According to PBE+D3, monoclinic BiSbSe2I2 (P21/m) has a volume per atom of 33.8 Å³ per atom.

At the RPBE level, orthorhombic ordered Hf0.2Ti0.8N (Immm) (at 16 GPa) shows a density of states within about 0.2 eV of the Fermi energy of 0.383 states/eV per atom.

At the DFT-PBE level, LT-TiPtGe shows a calculated energy gap of 0.86 eV.

According to DFT-PBE, SnCdSe2 (R-3m) (on the lattice of SnHgSe2) (remark: doubtful) has a density of states within about 0.2 eV of the Fermi energy of 0.085 states/eV per atom.

According to DFT-PBE, an atomically thin sheet of VTe2 has an average nearest-neighbour interatomic distance of 2.724 Å, an out-of-plane distance between the outermost atoms of 3.506 Å, a length of lattice vector a of 3.612 Å and an average nearest-neighbor distance at the 3-coordinate Te site of 2.724 Å.

At the optB86b-vdW level, trigonal MnVAsP (P3m1) (at 6 GPa) shows a calculated energy gap of 0.00 eV.

According to DFT-PBE, TlCu2Br3 (Cmcm) (on the lattice of CsCu2Br3) (remark: doubtful) has an electron band mass of 0.36 m_e.

At the DFT (LDA) level, hexagonal Mo3Co3Ge2Si (P-6) shows a density of states within about 0.2 eV of the Fermi energy of 1.298 states/eV per atom.

At the DFT-PBEsol level, monoclinic ZnGa2S4 (C2) (remark: doubtful) shows an average nearest-neighbour interatomic distance of 2.307 Å.

According to PET-MAD-S 1.6 (machine-learned potential), AuScZn2 (Fm-3m) (on the lattice of AuAgZn2) has a lowest zone-center optical phonon frequency (negative if imaginary) of 126.6 cm⁻¹.

At the MACE-MPA-0 (machine-learned potential) level, orthorhombic Ca2TiRuO6 (Pmm2) shows a volume per atom of 12.1 Å³ per atom.

According to PET-OMAD-S (machine-learned potential), hexagonal Ta2Nb2VMoN6 (P-6) (under uniaxial strain of +3% in the [0001] direction) has an elastic strain energy of 14.84 meV/atom and a stress along the uniaxial loading direction (positive for tension) of 14.62 GPa.

According to PET-MAD-S 1.6 (machine-learned potential), orthorhombic ordered Ta0.25Nb0.75Bi (Pmm2) has a bulk modulus K of 122 GPa.

According to PET-OMat-S+D3(BJ) (machine-learned potential), trigonal Te (P3121) (under uniaxial strain of -4.5% in the [1-100] direction) has a lowest zone-center optical phonon frequency (negative if imaginary) of 78.66 cm⁻¹.

According to PBE+D3(BJ), hexagonal GaBNP (P-6m2) has a volume per atom of 14.9 Å³ per atom.

At the DFT (LDA) level, NbPt2Si3 (Pmc21) shows a heat of formation of -0.73 eV atom⁻¹.